DFT-r2SCAN gives an O atom (bonded to 2 In and 1 Ga; 3.07 Å from the defect) at an O vacancy holding one H (charge -1; as H on metal; the missing O was bonded to 2 In and 1 Zn; nearest metals In at 1.9 Å, Zn at 2.2 Å, In at 2.2 Å, Ga at 3.3 Å and Ga at 3.6 Å) in InGaZnO4 in the amorphous state (remark: such values missed their lab check; a learned potential made the glass; it may ionize in a larger cell; metals trap two of the electrons, and in HSE06 such forms are almost never as stable as charge +1; includes a lasting rearrangement of the glass) a quadrupole coupling C_Q of ¹⁷O of 5.13 MHz and a field-gradient asymmetry η of 0.28.